NaLi3Nb8O22 (P1), (001) surface by DFT (r2SCAN) => surface energy 0.93 J/m²